compound & space group & system & theory & remark & result \\
\hline
Mg3ZnC4N8 & C2 & - & HSE06 & doubtful & directionally averaged hole effective mass (harmonic mean) 2.136 m_0 \\
ZrTiSn & - & (001) film, with a thickness of about 8 Å, orientation given in the ordered crystal's own axes & PBEsol+SOC & - & average DOS within approximately ±0.2 eV of the Fermi level 1.360 states/eV per atom; maximum atom-resolved spin moment 0.268 μ_B; maximum on-site orbital magnetic moment (absolute value) 0.007 μ_B \\
Ga2TeSe & P63mc & - & HSE06+D3 & - & volume per atom 27.9 Å3/atom \\
UIr2Si2 & P4/nmm & (100) surface, 6.1 Å film & HSE06 & not the ground state; doubtful: it includes the strain energy of another functional's geometry & E$_{surf}$ 2.08 J/m² \\